CdSiMoO<sub>6</sub> [P312, no. 149] by r2SCAN (remark: doubtful) → hole effective mass m<sub>h</sub>* harmonically averaged over directions 1.162 m₀